Calculated properties

Sn2SSe2Te (P3m1), at 4 GPa by DFT (LDA) -> calculated E_gap 0.0 eV